Calculated properties

crystal; symmetry; system; theory; remark; net spin moment [μB/atom]; measured
CaMnO2; Pmmm; SL with (m, n) = (3, 3); HSE06 hybrid DFT; -; 1.25; -
GdYAl4; F-43m; SL with (m, n) = (1, 1); r2SCAN meta-GGA; -; 1.30; -
L12 PtCo3; -; -; r2SCAN meta-GGA; -; 1.57; -
CuNi; P-3m1; SL with (m, n) = (4, 4); vdW-DF; -; 0.25; -
Sr2VO3; P-3m1; -; HSE12s; not the ground state; 0.50; -
Heusler MnCo2Ge; -; -; PBEsol+SOC; -; 1.25; saturation moment per atom = 1.28 μB (L21, spontaneous magnetisation at 4.2 or 5 K)
B19 TiAu; Pmma; -; GGA-PBEsol; -; 0.25; -
Co4PdPtNi6; P3m1; SL with (m, n) = (1, 1); r2SCAN meta-GGA; -; 1.02; -
MoWPt4Co2; Amm2; SL with (m, n) = (1, 1); r2SCAN meta-GGA; -; 0.42; -
LaDyCo4B2C2; Amm2; 1 + 1 superlattice; HSE06 hybrid DFT; not the ground state; 0.52; -
LaYMnRh2; Pmmm; SL with (m, n) = (1, 1); BEEF-vdW; -; 0.77; -
MnAl2Ga; P63/mmc; -; EV93; -; 0.38; -
CsNiS2; R-3m; -; SOGGA; -; 0.25; -
Sc4CoZnAl2; R-3m; -; GGA-PBEsol; -; 0.06; -
Hf2MnNi2; Immm; -; r2SCAN meta-GGA; -; 0.68; -
Sc2MnFeCoAl; P21/m; 1 + 1 superlattice; r2SCAN meta-GGA; -; 0.69; -